Computed values

transition-state theory on HSE06-D3(BJ)//r²SCAN+rVV10 run on a-HfO2 with an OH site density of 6.7 sites/nm², (cyclopentadienyl)trimethoxohafnium adsorbed on a full inhibitor layer of butanethiol (bound by BuSH + OH* → C4H9S* + H2O; 3.3 per nm²), less one molecule per cell,, 1.19 nm² cell, gas at 10 Pa (remark: not checked against measurements; one patch of a glass that a learned potential made; with estimated vibrations) finished: log10(equilibrium coverage) of the molecularly adsorbed species at 250 °C, as a fraction of sites and with reactions neglected = -3.1
r²SCAN+rVV10 run on native cobalt oxide, modelled as wurtzite CoO(0001) with 5.7 bridging OH/nm², bis(tert-butylimido)bis(dimethylamido)molybdenum adsorbed, 1.40 nm² cell finished: adsorption-induced change in cell dipole moment, positive with the positive end outward = 0.55 e Å, vibrational zero-point term in the adsorption energy = 0.13 eV, ΔS_ads^harm at 250 °C, 1 bar = -292 J/(mol K)
optB88-vdW//r²SCAN+rVV10 run on Cu(111) (clean surface), reaction TiI4 → TiI3* + I* at a full inhibitor layer of butanethiol (bound by BuSH → C4H9S* + ½ H2; 6.1 per nm²), less one molecule per cell,, 1.48 nm² cell (remark: not checked against measurements; an inhibitor lifts off the surface, over an unknown barrier; from a constrained structure, not a true saddle; includes a rearrangement of the surface; other bonds change too; the inhibitors move aside, over an unknown barrier; the top may be a constrained point on the way into the layer) finished: energy of the transition state with respect to the separated reactants = 1.09 eV, ΔE_TS, inhibited minus uninhibited surface, each at its best site = 3.13 eV
transition-state theory on r²SCAN+rVV10 run on bare Mo(110), reaction Mo(CO)6 → Mo(CO)5* + CO* at a full inhibitor layer of C6H6 (bound by C6H6 → C6H5* + ½ H2; 2.6 per nm²), 1.54 nm² cell, gas at 10 Pa (remark: not checked against measurements; from a constrained structure, not a true saddle; the inhibitors move aside, over an unknown barrier; the rate leaves out the wait in a deeper state, so may be far too fast; the top is only an upper limit; the top may be a constrained point on the way into the layer; with estimated vibrations) finished: lg(A/s⁻¹) for the forward reaction of the adsorbed reactant, T = 250 °C = 9.4, log10[k(250 °C)/s⁻¹] for the adsorbed precursor state reacting = 2.9
transition-state theory on optB88-vdW//r²SCAN+rVV10 run on bare W(110), reaction [C4H9S]* + Si2Cl6 → Cl* + [C4H9S]Si(SiCl3)Cl2 at a full inhibitor layer of butanethiol (bound by BuSH → C4H9S* + ½ H2; 6.1 per nm²), 1.48 nm² cell, gas at 10 Pa (remark: not checked against measurements; an inhibitor lifts off the surface, over an unknown barrier; from a constrained structure, not a true saddle; the final products' energy is unknown; with estimated vibrations) finished: common logarithm of the net per-site reaction rate in s⁻¹ at 250 °C, competition from other reactions ignored = -30.0, common logarithm of the net per-site reaction rate in s⁻¹ at 400 °C, competition from other reactions ignored = -23.5, common logarithm of the net per-site reaction rate in s⁻¹ at 550 °C, competition from other reactions ignored = -19.3
rev-vdW-DF2//r²SCAN+rVV10 run on TiN(111) terminated by a full O overlayer where the next N plane would sit, with one H per three O, reaction C5H13O3Si* + H2 → C5H14O3Si + H* at a full inhibitor layer of trimethoxy(propyl)silane (bound by Si(nPr)(OMe)3 + H* → SiC5H13O2* + CH4O; 1.8 per nm²), 1.62 nm² cell (remark: r2SCAN+rVV10 missed its lab check on layers' densities and losses) finished: activation energy from the adsorbed state = 2.49 eV, energy of the transition state with respect to the separated reactants = 2.38 eV, energy of the adsorbed products relative to the separated reactants = 1.23 eV, ΔE, separated reactants → separated products = 2.38 eV, byproduct desorption energy, E_des = 1.15 eV
transition-state theory on optB88-vdW//r²SCAN+rVV10 run on amorphous SiO2 with 4.1 OH/nm², functionalized by O-H* + WCl5 → O-WCl4* + HCl, H2 adsorbed, 1.45 nm² cell, gas at 10 Pa (remark: not checked against measurements; one patch of a glass that a learned potential made; the precursor's own reaction is doubtful; the slab has a lower form) finished: log10(equilibrium coverage) of the molecularly adsorbed species at 250 °C, as a fraction of sites and with reactions neglected = -7.3
optB88-vdW//r²SCAN+rVV10 run on hydroxylated w-ZnO(0001) with 5.6 bridging OH nm⁻², reaction O-[C3H9Si]* + Hf(NMe2)4 → O-Hf(NMe2)3* + [C3H9Si]NMe2 (Hf(NMe2)4 = tetrakis(dimethylamido)hafnium) at a full inhibitor layer of (dimethylamino)trimethylsilane (bound by SiMe3(NMe2) + H* → SiC3H9* + C2H7N; 2.8 per nm²), 1.44 nm² cell (remark: not checked against measurements; a higher saddle may lie on the way; from a constrained structure, not a true saddle; the polar slab has an unscreened field) finished: energy of the transition state with respect to the separated reactants = 2.47 eV, activation energy from the adsorbed state = 3.23 eV
transition-state theory on r²SCAN+rVV10 run on Ru(0001) (clean surface), reaction C6H5S* + H2O → PhSH + OH* at a full inhibitor layer of benzenethiol (bound by PhSH → C6H5S* + ½ H2; 1.9 per nm²), 1.57 nm² cell, gas at 10 Pa (remark: this method missed its lab check on layers' densities and losses) finished: log10 of the rate coefficient for desorption of the gaseous product in s⁻¹ at 250 °C = -11.3, log10 γ (γ = reaction probability per collision) at 250 °C = -34.2
transition-state theory on optB88-vdW//r²SCAN+rVV10 run on model ruthenium native oxide, disordered RuO2 on Ru(0001), OH density 3.8 per nm², reaction RuCp2 → C10H9Ru* + H* (by C-H scission; RuCp2 = bis(cyclopentadienyl)ruthenium), 1.57 nm² cell, gas at 10 Pa (remark: r2SCAN+rVV10 missed its lab check on sticking probabilities; a higher saddle may lie on the way; a lower path may exist; its electronic state is in doubt; one patch of a glass that a learned potential made; with estimated vibrations) finished: log10[k(250 °C)/s⁻¹] for the adsorbed precursor state reacting = -6.1
transition-state theory on ωB97M-V//r²SCAN+rVV10 run on a-Al2O3 with an OH site density of 7.2 sites/nm², reaction C8H11O3Si* + H* → C8H12O3Si at a full inhibitor layer of trimethoxy(phenyl)silane (bound by SiPh(OMe)3 + H* → SiC8H11O2* + CH4O; 1.8 per nm²), 1.11 nm² cell (remark: r2SCAN+rVV10 missed its lab check on layers' densities and losses; one patch of a glass that a learned potential made; the slab has a lower form) finished: Arrhenius activation energy of the forward reaction at 250 °C = 0.62 eV, log10 of the forward rate coefficient in s⁻¹ at 250 °C = 7.0, log10 of the rate constant of the reverse reaction in s⁻¹ at 250 °C = 12.5, Arrhenius activation energy for product desorption into the gas phase at 250 °C = 1.37 eV, log10 of the rate coefficient for desorption of the gaseous product in s⁻¹ at 250 °C = 7.0
transition-state theory on r²SCAN+rVV10 run on model native oxide of Mo: a-MoO3, 4.1 OH nm⁻², reaction O-H* + Hf(MeCp)2Me2 → O-Hf(MeCp)Me2* + MeCpH (Hf(MeCp)2Me2 = dimethylbis(methylcyclopentadienyl)hafnium), 1.46 nm² cell, gas at 10 Pa (remark: this method missed its lab check on sticking probabilities; an upper limit; from a constrained structure, not a true saddle; one patch of a glass that a learned potential made; with estimated vibrations) finished: lg(A/s⁻¹) for the forward reaction of the adsorbed reactant, T = 250 °C = 12.0, log10[k(250 °C)/s⁻¹] for the adsorbed precursor state reacting = 3.1
RPBE//r²SCAN+rVV10 run on clean WC(0001) (W-terminated), (cyclopentadienyl)tris(dimethylamido)hafnium adsorbed, 0.88 nm² cell (remark: not checked against measurements) finished: adsorption energy of the intact molecule, negative when bound = 0.38 eV
transition-state theory on rev-vdW-DF2//r²SCAN+rVV10 run on Pt(111) (clean surface), reaction C4H10O3P* + H2O → BuPO3H2 + OH* at a full inhibitor layer of butylphosphonic acid (bound by BuPO3H2 → PC4H10O3* + ½ H2; 4.8 per nm²), 1.67 nm² cell, gas at 10 Pa (remark: r2SCAN+rVV10 missed its lab check on layers' densities and losses; other bonds change too) finished: Arrhenius activation energy for product desorption into the gas phase at 250 °C = 1.50 eV, log10 of the rate coefficient for desorption of the gaseous product in s⁻¹ at 250 °C = 6.3
transition-state theory on HSE06-D3(BJ)//r²SCAN+rVV10 run on OH-terminated hexagonal La2O3(0001) at a coverage of 10.0 OH nm⁻², MoCl5 adsorbed, 1.20 nm² cell, gas at 10 Pa (remark: not checked against measurements; includes a rearrangement of the surface; the slab has a lower form; the surface has many forms, and lower ones may exist) finished: log10(equilibrium coverage) of the molecularly adsorbed species at 250 °C, as a fraction of sites and with reactions neglected = 0.0
r²SCAN+rVV10 run on Co(0001) (clean surface), reaction HfCpCl3 → HfCl3* + C5H5* (HfCpCl3 = trichloro(cyclopentadienyl)hafnium), 0.84 nm² cell (remark: this method missed its lab check on barriers; from a constrained structure, not a true saddle) finished: activation energy from the adsorbed state = 1.02 eV, energy of the transition state with respect to the separated reactants = -1.16 eV